DFT results

* tetragonal CsPbClBr2 [P4/mmm, No. 123]: WC mean electron effective mass 0.17 electron masses
* tetragonal KCuH3 [I4/mcm, No. 140]: DFT-PBEsol volume 11.1 Å³ per atom
* HfReS2Se2 [P-6m2]: PBE+D3(BJ) volume 20.6 Å³ per atom
* orthorhombic Pb8S2Se3Te3 [Pmm2, No. 25]: SevenNet-l3i5 (machine-learned potential) lowest optical phonon at the zone centre (negative if imaginary) -68.32 cm⁻¹
* orthorhombic CoPt3Ni2Cu6 [Pmm2, No. 25], -1.2% biaxial strain in the (100) plane: EAM (force field) volume 11.6 Å³ per atom
* CoAl [Cm], -1% biaxial strain in the (010) plane: DFT-PBEsol density of states within about 0.2 eV of the Fermi level 0.843 states/eV per atom, spin polarisation near the Fermi level -21.08 %, largest spin moment on one atom 0.422 μB, energy relative to the unstrained cell 2.348 meV/atom, mean in-plane stress, positive in tension -3.108 GPa
* tetragonal IrMn [P4/mmm, No. 123], +2.4% biaxial strain in the (001) plane: SevenNet-l3i5 (machine-learned potential) energy relative to the unstrained cell 12.98 meV/atom, mean in-plane stress, positive in tension 5.163 GPa
* HfZr3O8 [P-4m2], -2.4% uniaxial strain along [001]: HSE06@PBE theoretical smallest direct gap 6.035 eV
* monoclinic HfPtS4 [P2/m, No. 10]: PBE+D3(BJ) lattice constant a 5.634 Å, lattice constant b 3.590 Å, lattice constant c 5.862 Å, density 7.034 g/cm³, mean distance to the nearest neighbour 2.441 Å, β of the conventional cell 92.29 °
* tetragonal ordered Si0.25Ge0.75 [P-4m2, No. 115]: DFT-PBEsol shear modulus (Hill average) 53.03 GPa, Young's modulus (Hill average) 128.6 GPa, elastic constant C11 152.9 GPa, elastic constant C12 22.70 GPa, elastic constant C13 48.19 GPa
* WSnSSe3 [P3m1]: DFT-PBEsol (remark: doubtful: it includes the strain energy of another functional's geometry) formation energy -0.23 eV per atom
* LiAlH4 [I41/a], +1% uniaxial strain along [001]: PBE+D3(BJ) theoretical band gap 3.83 eV
* rhombohedral ordered Sn0.125Si0.875C [R3m, No. 160]: PET-MAD-S 1.6 (machine-learned potential) elastic constant C44 131.5 GPa
* cubic SiO2 [Fd-3m, No. 227], +2.4% uniaxial strain along [001], other dimensions held: Vashishta (force field) energy relative to the unstrained cell 1.998 meV/atom, uniaxial stress, positive in tension 1.527 GPa
* rhombohedral FeCo6 [R-3m, No. 166], +1.5% biaxial strain in the (0001) plane: DFT-PBEsol volume 10.7 Å³ per atom
* cubic AgTaO3, -1% biaxial strain in the (001) plane: HSE06@PBE theoretical band gap 3.38 eV